Crystal; Space group; System; Theory; Remark; Result; lab value
chalcopyrite cadmium tin diphosphide; I-42d, no. 122; +2% biaxial strain in the (100) plane; DFT (r2SCAN); -; "hole mass (harmonic mean over directions) 0.139 m_e; energy relative to the unstrained cell 5.112 meV/atom; mean in-plane stress, positive in tension 1.640 GPa"; -
YBiO4; I41/amd; -; DFT (PBEsol); doubtful; hole mass (harmonic mean over directions) 1.546 m_e; -
carbon ditelluride; Pbcn, no. 60; +1.6% biaxial strain in the (001) plane; DFT (LDA); doubtful; hole mass (harmonic mean over directions) 0.528 m_e; -
21R-SiC; R3m; -; GFN1-xTB (tight binding); -; hole mass (harmonic mean over directions) 0.885 m_e; SiC (α, P63mc): hole mass = 1 m_e (weighted average)
O9ScTa3; Pnma, no. 62; -; DFT (r2SCAN); -; hole mass (harmonic mean over directions) 1.653 m_e; -
C17H22O5S; P1, no. 1; at 3 GPa; optB86b-vdW; doubtful; hole mass (harmonic mean over directions) 3.669 m_e; -
C18H24N2O4; P-1; -; GLLB-SC; -; hole mass (harmonic mean over directions) 2.028 m_e; -
C2H6Hg; P21/c, no. 14; -; DFT (LDA); doubtful; hole mass (harmonic mean over directions) 2.124 m_e; -
wurtz-kesterite Ag2S4SiZn; -; -; PBEsol+D3; -; hole mass (harmonic mean over directions) 0.896 m_e; -
Mg3OSe2; Immm, no. 71; -; TPSS; -; "hole mass (harmonic mean over directions) 0.547 m_e; median energy of the optical transitions 6.293 eV"; -
sanmartinite (zinc tungsten oxide); -; -2% biaxial strain in the (010) plane; GAM; doubtful; hole mass (harmonic mean over directions) 1.450 m_e; -
hydrogen bromide phase III; Cmc21, no. 36; -1.2% biaxial strain in the (001) plane; PBEsol+D3(BJ); -; hole mass (harmonic mean over directions) 1.183 m_e; -
HLuO; R-3m, no. 166; -; DFT (r2SCAN); -; "hole mass (harmonic mean over directions) 0.818 m_e; shear modulus (Hill average) 60.66 GPa; Young's modulus (Hill average) 157.9 GPa; elastic constant C11 231.1 GPa; elastic constant C12 104.3 GPa"; -
AlBN2; Pmm2, no. 25; at 2 GPa; rev-vdW-DF2; -; hole mass (harmonic mean over directions) 1.281 m_e; -
Ag3AsSe3; R3c; -1.5% biaxial strain in the (0001) plane; DFT (r2SCAN); -; hole mass (harmonic mean over directions) 0.454 m_e; -
Ba2CdS3; P-3m1, no. 164; -; DFT (PBEsol); doubtful; hole mass (harmonic mean over directions) 0.648 m_e; -
Cd2HgMgTe4; P3m1, no. 156; -; DFT (r2SCAN); -; "hole mass (harmonic mean over directions) 0.200 m_e; shear modulus (Hill average) 13.54 GPa; Young's modulus (Hill average) 36.46 GPa; elastic constant C11 58.95 GPa; elastic constant C12 32.91 GPa"; -
CH3Cl3Sn; Pnma; +1.2% shear strain between [001] and [010]; GLLB-SC; -; hole mass (harmonic mean over directions) 1.531 m_e; -
C26H10F4S4; P21/c, no. 14; at 2 GPa; rVV10; doubtful: the k-points may have missed a band edge, or a crossing of bands; hole mass (harmonic mean over directions) 4.020 m_e; -
HgPbSSe; P2/m, no. 10; -; DFT (PBEsol); -; hole mass (harmonic mean over directions) 0.665 m_e; -
Na2HCl; P4/mmm; -; DFT (r2SCAN); -; "hole mass (harmonic mean over directions) 1.402 m_e; shear modulus (Hill average) 17.76 GPa; Young's modulus (Hill average) 43.30 GPa; elastic constant C11 49.68 GPa; elastic constant C12 17.85 GPa"; -
AuH6LiRb2; I4/mmm, no. 139; +0.5% uniaxial strain along [100]; TASK; doubtful; hole mass (harmonic mean over directions) 1.097 m_e; -
C4H9N7; P21/m, no. 11; -; HSEsol; doubtful; hole mass (harmonic mean over directions) 5.900 m_e; -
LaN2OTa; Fmmm, no. 69; +0.75% biaxial strain in the (001) plane; DFT (r2SCAN); doubtful; hole mass (harmonic mean over directions) 2.149 m_e; -
Cd2Mg4S5Se; P3m1, no. 156; -; DFT (PBEsol); -; hole mass (harmonic mean over directions) 0.439 m_e; -
C; C2/m; +1% uniaxial strain along [100], other dimensions held; mBJ; -; hole mass (harmonic mean over directions) 0.548 m_e; unstrained C (diamond, Fd-3m): hole mass = 1.1 m_e (300 K)
Ca3WO6; Fm-3m; -; mBJ; doubtful; hole mass (harmonic mean over directions) 1.855 m_e; -
BiCa2O9ScSn2; Cmmm, no. 65; -; DFT (r2SCAN); doubtful; hole mass (harmonic mean over directions) 1.318 m_e; -
cubic potassium chlorostannate; -; -; DFT (PBEsol); doubtful; hole mass (harmonic mean over directions) 1.364 m_e; -
Mg2O6SbY; R3, no. 146; on the lattice of Mg2YBiO6; DFT (PBEsol); -; hole mass (harmonic mean over directions) 3.224 m_e; -
C6H18AlCl3N2; Pnma; -1% uniaxial strain along [100]; optB88-vdW; doubtful; hole mass (harmonic mean over directions) 3.121 m_e; -
Br2Cl2MgNa2; I4/mmm, no. 139; -; r2SCAN+SOC; doubtful; hole mass (harmonic mean over directions) 1.558 m_e; -